glassy SiBGeOx (Si:B:Ge = 58:24:18) was studied in r2SCAN+rVV10 (remark: a learned potential made the glass; the cells have voids), where its mean Born charge (B) equals 2.20 e, its mean Born charge (Ge) equals 3.24 e, its mean Born charge (O) equals -1.60 e and its mean Born charge (Si) equals 3.26 e.
glassy Si0.585C0.415:H (35 at.% H, mass density 2.136 g cm⁻³) was studied in r2SCAN+rVV10 (remark: a learned potential made the glass; the alloy has partly unmixed), where its mean Born charge (C) equals -2.40 e, its mean Born charge (H) equals -0.48 e and its mean Born charge (Si) equals 2.14 e.
glassy TiBaSiBiOx (Ti:Ba:Si:Bi = 62:19:12:7) was studied in r2SCAN+rVV10 (remark: a learned potential made the glass), where its mean Born charge (Ba) equals 2.89 e, its mean Born charge (Bi) equals 4.49 e, its mean Born charge (O) equals -2.35 e, its mean Born charge (Si) equals 3.71 e and its mean Born charge (Ti) equals 4.63 e.
glassy hafnium aluminum oxide (Al/(Hf+Al) = 0.05) was studied in r2SCAN+rVV10 (remark: a learned potential made the glass), where its mean Born charge (Al) equals 3.18 e, its mean Born charge (Hf) equals 4.96 e and its mean Born charge (O) equals -2.47 e.
Within r2SCAN+rVV10, glassy SnInAlZnOx (Sn:In:Al:Zn = 46:27:16:11) (remark: a learned potential made the glass) is found to have a mean Born charge (Al) of 2.95 e, a mean Born charge (In) of 3.30 e, a mean Born charge (O) of -2.07 e, a mean Born charge (Sn) of 4.06 e and a mean Born charge (Zn) of 2.17 e.
Within r2SCAN+rVV10, glassy ZrTiAlHfOx (Zr:Ti:Al:Hf = 31:28:26:15) (remark: a learned potential made the glass) is found to have a mean Born charge (Al) of 3.13 e, a mean Born charge (Hf) of 5.12 e, a mean Born charge (O) of -2.41 e, a mean Born charge (Ti) of 4.87 e and a mean Born charge (Zr) of 5.12 e.
Within r2SCAN+rVV10, glassy hafnium aluminum titanium oxide (Al/(Hf+Al+Ti) = 0.12, Ti/(Hf+Al+Ti) = 0.11) (remark: a learned potential made the glass) is found to have a mean Born charge (Al) of 3.04 e, a mean Born charge (Hf) of 5.01 e, a mean Born charge (O) of -2.44 e and a mean Born charge (Ti) of 4.65 e.
Within r2SCAN+rVV10, amorphous As23Ge11Se66 (remark: a learned potential made the glass) is found to have a mean Born charge (As) of 1.78 e, a mean Born charge (Ge) of 2.44 e and a mean Born charge (Se) of -1.03 e.
glassy Sb–Se (57 at.% Sb and 43 at.% Se) was studied in r2SCAN+rVV10 (remark: a learned potential made the glass), where its mean Born charge (Sb) equals 1.91 e and its mean Born charge (Se) equals -2.54 e.
Within r2SCAN+rVV10, glassy TaTiOx (Ta:Ti = 57:43) (remark: a learned potential made the glass) is found to have a mean Born charge (O) of -2.59 e, a mean Born charge (Ta) of 6.38 e and a mean Born charge (Ti) of 5.15 e.
Within r2SCAN+rVV10, glassy AsSe (atomic ratio As:Se = 50:50) (remark: a learned potential made the glass) is found to have a mean Born charge (As) of 1.18 e and a mean Born charge (Se) of -1.18 e.
glassy Si-Ca-Al-O-N (cation ratio Si:Ca:Al = 70:24:6, N/(N+O) = 0.68) was studied in r2SCAN+rVV10 (remark: a learned potential made the glass), where its mean Born charge (Al) equals 2.66 e, its mean Born charge (Ca) equals 2.40 e, its mean Born charge (N) equals -2.35 e, its mean Born charge (O) equals -2.01 e and its mean Born charge (Si) equals 3.08 e.
glassy B0.59C0.289N0.12:H (17 at.% H, mass density 2.634 g cm⁻³) was studied in r2SCAN+rVV10 (remark: a learned potential made the glass; the glass is under strong stress), where its mean Born charge (B) equals 1.15 e, its mean Born charge (C) equals -1.41 e, its mean Born charge (H) equals 0.00 e and its mean Born charge (N) equals -2.23 e.
glassy TaSiOx (Ta:Si = 69:31) was studied in r2SCAN+rVV10 (remark: a learned potential made the glass), where its mean Born charge (O) equals -2.23 e, its mean Born charge (Si) equals 3.84 e and its mean Born charge (Ta) equals 5.89 e.
Within r2SCAN+rVV10, amorphous Zr35Hf25La25Ti15 oxide (remark: a learned potential made the glass) is found to have a mean Born charge (Hf) of 4.94 e, a mean Born charge (La) of 4.28 e, a mean Born charge (O) of -2.54 e, a mean Born charge (Ti) of 4.61 e and a mean Born charge (Zr) of 5.02 e.
Within r2SCAN+rVV10, amorphous Si95Zr5 oxynitride with 95% N (remark: a learned potential made the glass) is found to have a mean Born charge (N) of -2.51 e, a mean Born charge (O) of -2.06 e, a mean Born charge (Si) of 3.32 e and a mean Born charge (Zr) of 4.56 e.